Computed values

tetragonal Sc2Ti2BiSb in I4mm, no. 107, Sc_Bi^0, 30-atom cell, from the pure elements by hybrid DFT (HSE06) (remark: doubtful: it includes the strain energy of another functional's geometry) -> formation energy 3.26 eV
trigonal CdTiTeO6 in P312, no. 149, (11-20) slab, 5.2 Å film by r²SCAN+D3(BJ)-ATM -> conduction band minimum below the vacuum level 5.42 eV
Zn2SiO4-V in Imma, no. 74, Pb_Zn (site 3 of 3), 1 in 8 by hybrid DFT (HSE06) -> computed largest Eg near the Fermi energy 3.153 eV, computed occupied-unoccupied gap 3.153 eV; vs lab value: undoped Zn2SiO4 (willemite, R-3): band gap = 5.4 eV
orthorhombic In3Al2P4As in Imm2, no. 44, (100) slab, 8.1 Å film by hybrid DFT (HSE06) -> computed E_gap 1.89 eV
orthorhombic Sr3Mg2Au3Sn in Amm2, no. 38, (010) slab, 13.5 Å film by DFT (r2SCAN) -> mean nearest-neighbor separation 2.948 Å, film thickness (nucleus to nucleus) 12.31 Å, minimum distance between any two atoms 2.766 Å
tetragonal Cs2NbClI5 in I4mm, no. 107, Br_Cl, 1 in 4 by PET-MAD-S 1.6 (machine-learned potential) -> substitutional energy 0.37 eV
Mg3ZrIr4 in Im-3m, neutral Ir-on-Zr antisite, 32-atom cell by DFT (r2SCAN) -> electronic DOS in a window of about ±0.4 eV centered on the Fermi energy 0.432 states/eV per atom
tetragonal Tl2CuNiF6 in P4/mmm, no. 123 by DFT (r2SCAN) (remark: not the ground state) -> electronic DOS in a window of about ±0.4 eV centered on the Fermi energy 0.156 states/eV per atom, degree of spin polarisation around EF -96.30 %, largest local magnetic moment (spin contribution) 1.784 μ_B